According to r²SCAN0, Ba8LaZr6TaO24 (Pm-3m) has a calculated bandgap of 4.85 eV. At the G0W0 with spin-orbit coupling level, RhSnS (Pbca) shows a calculated bandgap of 0.88 eV.